crystal, symmetry, case, functional, remark, result
C2H9N4O4As, No. 9, pressure: 1 GPa, r2SCAN+D3(BJ), -, lowest optical phonon at the zone centre (negative if imaginary) 39.41 cm⁻¹
Al5InNP3As2, No. 6, -, PBEsol, -, volume 20.0 Å³ per atom
Pb3SnSeTe2S, Pmm2, +1.6% biaxial strain in the (001) plane, HSE06, -, lattice constant a 4.471 Å; lattice constant b 6.417 Å; lattice constant c 8.771 Å; density 7.302 g/cm³; mean distance to the nearest neighbour 3.056 Å; shortest distance from Se to its first shell of neighbours 2.955 Å
Li2InBS4, No. 40, -, PBEsol, -, hole mass (harmonic mean over directions) 1.032 m_e; energy relative to the I-4 order 43.48 meV/atom
Zr2Mo2CN3, No. 44, under uniaxial strain of +0.5% in the [010] direction, r²SCAN, -, longest distance from C to its first shell of neighbours 2.349 Å; mean transverse strain -0.132 %
C18H8N4O2, No. 12, pressure: 2 GPa, r2SCAN+D3(BJ), -, calculated band gap 1.53 eV
C4Cl3CoO4Pb, No. 146, same cell size and shape as C4Cl3CoO4Sn, r2SCAN+D3(BJ), -, lowest optical phonon at the zone centre (negative if imaginary) 44.35 cm⁻¹
In2AsSb, No. 160, -, r²SCAN, -, density 5.561 g/cm³; mean distance to the nearest neighbour 2.709 Å; lattice constant a 4.481 Å; lattice constant c 43.93 Å; mean distance from the In site to its 4 nearest neighbours 2.746 Å
Cs2LiYI6, No. 225, under uniaxial strain of +2% in the [110] direction, r²SCAN, doubtful, mean electron effective mass 1.02 electron masses
Mn3FeCo4, No. 123, -, PBEsol, -, formation energy 0.01 eV per atom
Ga2Al2NSb3, No. 156, -, PBEsol, -, volume 23.9 Å³ per atom
ZrHfSe2Te2, No. 10, under uniaxial strain of +3% in the [100] direction, r2SCAN+rVV10, -, "energy relative to the unstrained cell 2.214 meV/atom; uniaxial stress, positive in tension 0.788 GPa"